At the PET-OMat-S (machine-learned potential) level, ScTiCu₄ (P4/mmm) shows a B_0 of 117 GPa.

According to DFT (PBEsol), TaAu (P4/mmm) has a B_0 of 218 GPa.

According to DFT (r2SCAN), MgHf4N5 (Immm) (on the lattice of MgTi4N5) has a B_0 of 503 GPa.

At the MACE-MPA-0 (machine-learned potential) level, Ta₃CrW₂C₃ (P3m1) (using the Ta₃NbW₂C₃ cell parameters) shows a B_0 of 204 GPa.

At the PET-OMAD-S+D3(BJ) (machine-learned potential) level, AgCuHgSiS4 (I-4) shows a B_0 of 81 GPa.

According to MACE-MPA-0 (machine-learned potential), Fe₁₃CoIr₂ (P4/mmm) has a B_0 of 204 GPa.

At the DFT (PBEsol) level, Li₃Zn (Fm3̄m) shows a B_0 of 25 GPa.

At the DFT (PBEsol) level, Sc₂BiSbO₈ (Cmmm) shows a B_0 of 172 GPa.

At the PET-MAD-S 1.6 (machine-learned potential) level, La₄Cd₄SiGe₃ (C2) shows a B_0 of 65 GPa.

According to PET-OMat-S (machine-learned potential), Cu₄NiAl₅ (P4/mmm) has a B_0 of 122 GPa.

At the DFT (PBEsol) level, Fe₅GaGe₂ (I4/mmm) shows a B_0 of 230 GPa.

At the SevenNet-0 (machine-learned potential) level, Fe2PdB2 (P4/mbm) (remark: doubtful: it relaxed to a cell whose proportions differ from the given one's by over 8%) shows a B_0 of 193 GPa.

At the BEEF-vdW level, C₁₀H₈BI₂N₂ (P1̄) shows a B_0 of 7 GPa.

At the DFT (LDA) level, Te (Pm3̄m) shows a B_0 of 59 GPa. In the lab, Te (P3121) shows a bulk modulus of 23 GPa (298 K, isothermal).

According to DFT (r2SCAN), Ti₃Ru₂Al (P4/mmm) (using the Ti₃Cu₂Al cell parameters) has a B_0 of 180 GPa.

At the MACE-MPA-0 (machine-learned potential) level, Al₇P₅As₂ (R3m) shows a B_0 of 92 GPa.